zinc-blende CdTe [#216], Ir substituting for Cd | r2SCAN+rVV10 with HSE06 band edges (remark: a charge may not be stable; such peaks were too low in GaN) | emission peak if radiative (electron capture at charge +2): 1.04 eV
tetragonal BaTiO3 [P4mm], Li on Ba's site, with the pure elements as reservoirs | r2SCAN with HSE06 band edges (remark: the perfect host is probably unstable at 0 K; not checked against measurements) | formation energy with Fermi level in mid gap: 3.97 eV | most stable charge with Fermi level in mid gap: -1 e
the transition state of the gas-phase ligand exchange B(CH3)3 + SiCl(CH3)3 → BCl(CH3)2 + Si(CH3)4, singlet path | ωB97X-D3(BJ) | magnitude of the imaginary frequency: 102 cm-1 | H-Si distance (additional bond between the two reactants): 1.95 Å | H-Si Mayer bond order (additional bond between the two reactants): 0.20 | total Hirshfeld charge on the first reactant's atoms: -0.14 e
GeSe₂ (amorphous), reaction Se-Se + CH3OH → Se-OCH3 + H-Se of one molecule with one Se-Se bond, at one 2.38 Å bond picked for a low transition state, with the attacked Se bonded to 1 Ge and 1 Se, and the leaving Se to 1 Ge and 1 Se at an angle of 96° to the bond, in the product | r2SCAN+rVV10 (remark: a learned potential made the glass) | Bader charge of the attacked Se: 0.23 e | Bader charge of the leaving Se: -0.16 e | Bader charge of the molecule's O: -1.01 e | Bader charge of the transferred H: -0.09 e
Ti(CH₂)Cl₃ + NH₃ abstraction channel of the gas-phase Ti(CH₃)Cl₃ + NH₂ reaction | ωB97M-V//ωB97X-D3(BJ) (remark: this method missed its lab check on transition metals' reaction enthalpies) | reaction enthalpy at 298 K: -31.6 kJ/mol | Gibbs energy of reaction at 100 °C and 1 bar: -40.5 kJ/mol | Gibbs energy of reaction at 200 °C and 1 bar: -42.4 kJ/mol | Gibbs energy of reaction at 300 °C and 1 bar: -44.3 kJ/mol | Gibbs energy of reaction at 400 °C and 1 bar: -46.0 kJ/mol
rutile (O₂Ti), missing Ti atom, net spin 1 μB at charge -3 and 0 μB at charge -4 | HSE06 + one-dimensional multiphonon theory (remark: one charge is never the lowest (negative U); an unsure charge correction; depends on the cell's size; such values missed their lab check badly, and real capture can be far faster) | direct multiphonon capture cross-section at 300 K (electron capture at charge -3): 4.9e-21 cm² | direct multiphonon capture cross-section at 150 K (electron capture at charge -3): 5.4e-22 cm² | direct multiphonon capture cross-section at 450 K (electron capture at charge -3): 3.2e-20 cm² | direct multiphonon capture coefficient at 300 K (electron capture at charge -3): 6.1e-14 cm³/s | activation energy of the capture cross-section near 300 K (electron capture at charge -3): 0.11 eV
c-BN, C substituting for N neighboring Mg substituting for B, charge 0, C3v symmetry | HSE06 at r2SCAN's lattice | mean distance from C to 3 B neighbours (for the defect's C): 1.553 Å
Th diffusion along the coincidence interface of Ir(111) with N-terminated wurtzite AlN(000-1), matched at 4:3 surface cells, rotated by 30°, AlN strained by 1% and 1% | DFT (r2SCAN) (remark: this method missed its lab check; an idealized interface; may depend on the cell's width) | activation energy including any defect formation (along [-101]): 3.13 eV | activation energy including any defect formation (along [1-21]): 3.13 eV | activation energy in the easiest direction minus the bulk's: 0.13 eV | activation energy in the easiest direction minus the bulk's, plus the segregation energy: -4.53 eV
single Au adatom on clean RuO₂(110) | transition-state theory on rev-vdW-DF2 (remark: the same calculation in r2SCAN+rVV10 missed its lab check on barriers) | rate per path of hopping in the easiest direction (25 °C): 3.2e+07 s⁻¹ | rate per path of hopping in the easiest direction (100 °C): 2.8e+08 s⁻¹ | rate per path of hopping in the easiest direction (250 °C): 3.3e+09 s⁻¹ | rate per path of hopping in the easiest direction (400 °C): 1.3e+10 s⁻¹
inward diffusion of P at the Ni/Si-terminated NiSi(111) surface, axes b < a < c, 1.3 P atoms/nm², from its most stable site on the surface to that up to 2.15 Å deep | BEEF-vdW + harmonic transition-state theory on rescaled rev-vdW-DF2 geometries and vibrations (remark: not checked against measurements; the saddle leads to a state with a displaced host atom) | log10 of the rate constant in s⁻¹ (200 °C): -22.3 | log10 of the rate constant in s⁻¹ (300 °C): -16.3 | log10 of the rate constant in s⁻¹ (400 °C): -12.0
monoclinic O₂Zr [#14], C substituting for O neighboring Ti substituting for Zr, charge +2, on the O site with 3 Zr at 2.05 to 2.16 Å, atom: C with 2 O at 1.47 to 1.49 Å, 1 Ti at 1.98 Å and 2 Zr at 2.43 to 2.79 Å, part of the defect | r2SCAN ΔSCF (remark: such values missed their lab check) | initial-state part of the C 1s shift (relative to interstitial C at charge +4): -5.29 eV
reaction CH₃OH* → CH₃* + OH* on Ir(211) precovered with 1.6 acac per nm², 1.82 nm² cell, acac: acetylacetonate | harmonic transition-state theory on r2SCAN+rVV10//rev-vdW-DF2 (remark: the same calculation in rev-vdW-DF2 missed its lab check on clean surfaces' barriers; the layer has a lower arrangement that the search missed; the barrier may be too high, as the path starts above the reactants' lowest state; the search may have missed a lower arrangement of the layer) | log10 of the forward rate constant in s⁻¹ (200 °C): -6.3 | log10 of the forward rate constant in s⁻¹ (300 °C): -2.9 | log10 of the forward rate constant in s⁻¹ (400 °C): -0.5 | log10 of the backward rate constant in s⁻¹ (300 °C, per site at unit coverages): -12.5 | log10 of the reaction probability per collision from the gas (300 °C, if the layer doesn't block it): -8.9